{"compound": "a-Ga-Zn-O (cation ratio Ga:Zn = 2:1)", "system": "O atom (bonded to 2 Ga and 2 Zn; 2.94 Å from the defect) at interstitial H (charge -1; as H on metal; nearest metals Zn at 1.7 Å, Ga at 1.7 Å, Ga at 2.8 Å, Ga at 3.0 Å and Ga at 3.4 Å)", "method": "HSE06 on r2SCAN geometries", "remark": "such values missed their lab check; a learned potential made the glass; usually not the lowest form at this charge", "oxygen-17 quadrupolar coupling C_Q [MHz]": 2.45}
{"compound": "amorphous mixed oxide of indium, gallium and zinc in the atomic proportions 1:2:1", "system": "O atom (neighbours Ga at 1.88 Å (which has 4 O), Ga at 1.99 Å (4 O), Zn at 2.11 Å (4 O), Ga at 2.12 Å (4 O); 3.59 Å from the defect) at interstitial H (charge -1; as H on metal; nearest metals Ga at 1.6 Å, In at 2.1 Å, Zn at 2.9 Å, Zn at 3.4 Å and Zn at 3.4 Å)", "method": "HSE06 on r2SCAN geometries", "remark": "such values missed their lab check; a learned potential made the glass; usually not the lowest form at this charge; includes a lasting rearrangement of the glass", "oxygen-17 quadrupolar coupling C_Q [MHz]": 2.68, "EFG tensor asymmetry": 0.59}
{"compound": "a-In-Zn-O (cation ratio In:Zn = 1:1)", "system": "O atom (bonded to 3 In and 1 Zn at 1.98 to 2.45 Å), undefected host, quenched structure no. 5", "method": "r2SCAN with semicore states", "remark": "such values missed their lab check; a learned potential made the glass; the sign means little, as η is near 1", "oxygen-17 quadrupolar coupling C_Q [MHz]": -2.14}
{"compound": "amorphous mixed oxide of indium, gallium and zinc in the atomic proportions 2:3:1", "system": "O atom (neighbours Ga at 1.95 Å (which has 4 O), In at 2.09 Å (4 O), In at 2.26 Å (5 O), In at 2.43 Å (6 O); 2.96 Å from the defect) at an O vacancy holding one H (charge +1; as H on metal; the missing O was bonded to 2 In and 2 Ga; nearest metals Ga at 1.9 Å, In at 2.3 Å, Ga at 2.5 Å, In at 2.8 Å and Ga at 3.6 Å)", "method": "HSE06 on r2SCAN geometries", "remark": "such values missed their lab check; a learned potential made the glass", "oxygen-17 quadrupolar coupling C_Q [MHz]": 3.41, "EFG tensor asymmetry": 0.64}